PBEsol run on YCu₂O₄ (yttrium copper oxide) (I4₁/a, No. 88) finished: lattice constant a = 5.609 Å, lattice constant c = 9.524 Å